Task: estimate the HSE06+SOC result for La2S3 (Pnma).
Answer: intrinsic carrier conc. (T = 900 K) 2.5e+15 per cm³

Q: What does r2SCAN+SOC give for rhombohedral Ge2SeTe (R-3m) (remark: The undoped crystal's own electrons and holes change the coefficient by 10 μV/K or more up to 10¹⁸ per cm³ at 600 K and up to 10¹⁹ at 900 K, and the second set's often at heavier doping and lower temperature too. Those values hang on the gap, and on giving electrons and holes the same relaxation time. r2SCAN usually makes a gap too narrow. HSE06 gives these bands a gap of 0.44 eV)?
A: The intrinsic carrier conc. (T = 300 K) is 5.8e+16 per cm³, the intrinsic carrier conc. (T = 600 K) is 1.8e+18 per cm³ and the intrinsic carrier conc. (T = 900 K) is 1.1e+19 per cm³.

Task: estimate the r2SCAN+SOC result for HgCdSe2 (Pmn21) (remark: The undoped crystal's own electrons and holes change the coefficient by 10 μV/K or more up to 10¹⁸ per cm³ at 300 K, up to 10¹⁹ at 600 K and up to 10²⁰ at 900 K, and the second set's often at heavier doping and lower temperature too. Those values, of which some even have their sign reversed, hang on the gap, and on giving electrons and holes the same relaxation time. r2SCAN usually makes a gap too narrow. HSE06 gives these bands a gap of 0.56 eV).
Answer: intrinsic carrier conc. (T = 300 K) 1.3e+17 per cm³, intrinsic carrier conc. (T = 600 K) 1.4e+18 per cm³ and intrinsic carrier conc. (T = 900 K) 4.5e+18 per cm³

Q: What does r2SCAN+SOC give for tetragonal Ga3Ir (P4_2/mnm) (remark: The undoped crystal's own electrons and holes change the coefficient by 10 μV/K or more up to 10²⁰ per cm³ at 300 K, up to 10²⁰ at 600 K and up to 10²¹ at 900 K, and the second set's often at heavier doping and lower temperature too. Those values, of which some even have their sign reversed, hang on the gap, and on giving electrons and holes the same relaxation time. HSE06 gives these bands no gap)?
A: The intrinsic carrier conc. (T = 300 K) is 1.3e+19 per cm³, the intrinsic carrier conc. (T = 600 K) is 5.4e+19 per cm³ and the intrinsic carrier conc. (T = 900 K) is 1.3e+20 per cm³.

Q: What does HSE06+SOC give for WMo2Te4Se2 (P3m1)?
A: The intrinsic carrier conc. (T = 600 K) is 7.6e+16 per cm³ and the intrinsic carrier conc. (T = 900 K) is 1.4e+18 per cm³.

Task: estimate the r2SCAN+SOC result for tetragonal Cd4MgO5 (I4/m) (remark: The undoped crystal's own electrons and holes change the coefficient by 10 μV/K or more up to 10¹⁹ per cm³ at 600 K and up to 10²⁰ at 900 K, and the second set's often at heavier doping and lower temperature too. Those values, of which some even have their sign reversed, hang on the gap, and on giving electrons and holes the same relaxation time. r2SCAN usually makes a gap too narrow. HSE06 gives these bands a gap of 1.33 eV).
Answer: intrinsic carrier conc. (T = 600 K) 4.9e+17 per cm³ and intrinsic carrier conc. (T = 900 K) 4.7e+18 per cm³

Task: estimate the HSE06+SOC result for tetragonal Ag2CdGeTe4 (I-4).
Answer: intrinsic carrier conc. (T = 600 K) 2.9e+16 per cm³ and intrinsic carrier conc. (T = 900 K) 6.2e+17 per cm³

Q: What does r2SCAN+SOC give for rhombohedral Sb3ScTe6 (R-3m) (remark: The undoped crystal's own electrons and holes change the coefficient by 10 μV/K or more up to 10¹⁸ per cm³ at 600 K and up to 10¹⁹ at 900 K, and the second set's often at heavier doping and lower temperature too. Those values, of which some even have their sign reversed, hang on the gap, and on giving electrons and holes the same relaxation time. r2SCAN usually makes a gap too narrow. HSE06 gives these bands a gap of 0.87 eV)?
A: The intrinsic carrier conc. (T = 300 K) is 1.4e+14 per cm³, the intrinsic carrier conc. (T = 600 K) is 2.8e+17 per cm³ and the intrinsic carrier conc. (T = 900 K) is 5.1e+18 per cm³.